Calculated properties

crystal, case, theory, remark, result
gaseous FeCpEt(CO), name: carbonyl(cyclopentadienyl)(ethyl)iron, B2GP-PLYP-D3(BJ)//ωB97X-D3(BJ), not checked against measurements; a ground state's spin is unsure; spin-contaminated, ionisation energy (vertical) 7.25 eV; AIE 7.29 eV
gaseous SiMe2(OMe)2, name: dimethoxydimethylsilane, r²SCAN-D4//ωB97X-D3(BJ), not checked against measurements, ionisation energy (vertical) 9.31 eV; AIE 8.91 eV
gaseous Li(OAc), name: (acetato)lithium, ωB97M-V//ωB97X-D3(BJ), not checked against measurements, ionisation energy (vertical) 10.09 eV; AIE 9.12 eV
gaseous HfH(NMe2), name: (dimethylamido)hydridohafnium, CCSD(T)//ωB97X-D3(BJ), not checked against measurements; the spin-orbit correction may lower a closed shell slightly too much, ionisation energy (vertical) 6.65 eV; AIE 6.46 eV; electron affinity (vertical) 0.06 eV; EA (adiabatic) 0.16 eV
gaseous ReOCl, name: chlorooxorhenium, r²SCAN-D4//ωB97X-D3(BJ), not checked against measurements, ionisation energy (vertical) 8.87 eV; AIE 8.84 eV; electron affinity (vertical) 1.69 eV; EA (adiabatic) 1.94 eV; anion VDE 2.19 eV
gaseous GeHFCl, name: chlorofluorogermyl radical, ωB97M-V//ωB97X-D3(BJ), not checked against measurements, ionisation energy (vertical) 9.66 eV; AIE 8.50 eV; electron affinity (vertical) 2.05 eV; EA (adiabatic) 2.88 eV; anion VDE 3.41 eV
gaseous Hf(OiPr)3, name: triisopropoxohafnium, r²SCAN-D4//ωB97X-D3(BJ), not checked against measurements, ionisation energy (vertical) 6.12 eV; AIE 5.70 eV; electron affinity (vertical) 0.19 eV; EA (adiabatic) 0.23 eV; anion VDE 0.30 eV
gaseous Hdmap, name: 1-dimethylamino-2-propanol, ωB97M-V//ωB97X-D3(BJ), -, ionisation energy (vertical) 8.76 eV; AIE 7.53 eV
gaseous Ru(CO)(N2), name: carbonyl(dinitrogen)ruthenium, r²SCAN-D4//ωB97X-D3(BJ), not checked against measurements, ionisation energy (vertical) 7.84 eV; AIE 7.80 eV; electron affinity (vertical) 1.27 eV; EA (adiabatic) 1.44 eV; anion VDE 1.42 eV
gaseous GeBr2I, name: dibromoiodogermyl radical, ωB97M-V//ωB97X-D3(BJ), not checked against measurements, ionisation energy (vertical) 8.81 eV; AIE 7.95 eV; EA (adiabatic) 3.84 eV
gaseous Pd(PF3), name: (trifluorophosphine)palladium, CCSD(T)//ωB97X-D3(BJ), not checked against measurements, ionisation energy (vertical) 8.94 eV; AIE 8.58 eV; electron affinity (vertical) 0.66 eV; EA (adiabatic) 0.76 eV; anion VDE 0.86 eV
gaseous TaCl3(OtBu), name: (tert-butoxo)trichlorotantalum, B2GP-PLYP-D3(BJ)//ωB97X-D3(BJ), not checked against measurements, ionisation energy (vertical) 6.85 eV; AIE 6.02 eV; electron affinity (vertical) 0.63 eV; EA (adiabatic) 1.42 eV; anion VDE 2.19 eV
gaseous GaH3(PMe3), name: trihydrido(trimethylphosphine)gallium, B2GP-PLYP-D3(BJ)//ωB97X-D3(BJ), not checked against measurements, ionisation energy (vertical) 9.45 eV; adiabatic ionization potential (cation consists of loosely bound fragments) 7.45 eV
gaseous Ni(acac), name: (acetylacetonato)nickel, ωB97M-V//ωB97X-D3(BJ), not checked against measurements, ionisation energy (vertical) 7.36 eV; AIE 7.24 eV; electron affinity (vertical) 0.02 eV; EA (adiabatic) 0.23 eV; anion VDE 0.44 eV
gaseous Mo(iPrCp)2, name: bis(isopropylcyclopentadienyl)molybdenum, ωB97M-V//ωB97X-D3(BJ), -, ionisation energy (vertical) 5.73 eV; AIE 5.62 eV
gaseous W(NH2)3, name: triamidotungsten, r²SCAN-D4//ωB97X-D3(BJ), not checked against measurements, ionisation energy (vertical) 7.28 eV; electron affinity (vertical) 0.27 eV; EA (adiabatic) 0.31 eV; anion VDE 0.29 eV
gaseous GeHF2, name: difluorogermyl radical, B2GP-PLYP-D3(BJ)//ωB97X-D3(BJ), not checked against measurements, ionisation energy (vertical) 10.21 eV; AIE 8.95 eV; electron affinity (vertical) 1.90 eV; EA (adiabatic) 2.58 eV; anion VDE 3.06 eV
gaseous Pd(allyl), name: (allyl)palladium, PBE0-D3(BJ)//ωB97X-D3(BJ), not checked against measurements, "ionisation energy (vertical) 6.51 eV; AIE 6.36 eV; electron affinity (adiabatic, anion rearranged) 0.91 eV; VDE (rearranged anion) 1.14 eV"
gaseous Os(OH)3, name: trihydroxoosmium, PBE0-D3(BJ)//ωB97X-D3(BJ), not checked against measurements, ionisation energy (vertical) 8.07 eV; AIE 7.78 eV; electron affinity (vertical) 0.93 eV
gaseous AsO2F, name: fluorodioxoarsenic, CCSD(T)//ωB97X-D3(BJ), not checked against measurements, ionisation energy (vertical) 12.83 eV; AIE 12.32 eV; electron affinity (vertical) 1.26 eV; EA (adiabatic) 2.80 eV; anion VDE 3.97 eV
gaseous AlMe(NH3), name: ammine(methyl)aluminium, ωB97M-V//ωB97X-D3(BJ), not checked against measurements, ionisation energy (vertical) 6.57 eV; AIE 6.32 eV
gaseous C3H8, name: propane, ωB97M-V//ωB97X-D3(BJ), "unsure, as CCSD(T) disagrees", ionisation energy (vertical) 11.73 eV
gaseous ZrH, name: zirconium monohydride, r²SCAN-D4//ωB97X-D3(BJ), not checked against measurements; a ground state's spin is unsure, ionisation energy (vertical) 6.81 eV; AIE 6.80 eV; electron affinity (vertical) 0.59 eV; EA (adiabatic) 0.61 eV
gaseous InCl2(NHtBu), name: (tert-butylamido)dichloroindium, B2GP-PLYP-D3(BJ)//ωB97X-D3(BJ), not checked against measurements, ionisation energy (vertical) 9.05 eV; electron affinity (vertical) 0.41 eV; EA (adiabatic) 1.73 eV; anion VDE 2.95 eV
gaseous PbO, name: lead monoxide, B2GP-PLYP-D3(BJ)//ωB97X-D3(BJ), not checked against measurements, ionisation energy (vertical) 9.74 eV; AIE 9.38 eV; electron affinity (vertical) 0.58 eV; EA (adiabatic) 0.71 eV; anion VDE 0.68 eV
gaseous GeMeBr, name: bromo(methyl)germanium, PBE0-D3(BJ)//ωB97X-D3(BJ), not checked against measurements, ionisation energy (vertical) 8.86 eV; AIE 8.54 eV; electron affinity (vertical) 0.97 eV; EA (adiabatic) 1.15 eV; anion VDE 1.28 eV
gaseous SiHBr, name: bromosilylene, PBE0-D3(BJ)//ωB97X-D3(BJ), -, ionisation energy (vertical) 9.18 eV; AIE 8.86 eV
gaseous FeOCl2, name: dichlorooxoiron, CCSD(T)//ωB97X-D3(BJ), not checked against measurements, ionisation energy (vertical) 10.86 eV; IP_ad (cation rearranges during geometry optimization) 10.34 eV; EA (adiabatic) 4.11 eV; anion VDE 4.62 eV
gaseous HfCp2Me, name: bis(cyclopentadienyl)(methyl)hafnium, B2GP-PLYP-D3(BJ)//ωB97X-D3(BJ), not checked against measurements, ionisation energy (vertical) 5.58 eV; AIE 5.56 eV
gaseous Ru(allyl)(CO), name: (allyl)(carbonyl)ruthenium, ωB97M-V//ωB97X-D3(BJ), not checked against measurements, ionisation energy (vertical) 7.55 eV; AIE 6.96 eV
gaseous CHClI2, name: chlorodiiodomethane, ωB97M-V//ωB97X-D3(BJ), -, ionisation energy (vertical) 9.39 eV
gaseous SbH2(SH), name: dihydrido(sulfanyl)antimony, PBE0-D3(BJ)//ωB97X-D3(BJ), not checked against measurements, ionisation energy (vertical) 9.46 eV; AIE 8.87 eV; EA (adiabatic) 0.53 eV; anion VDE 1.28 eV